Computed values

HSE gives a two-dimensional crystal of Bi₂Sb₂SeS₂Te₃ an EA of 4.67 eV.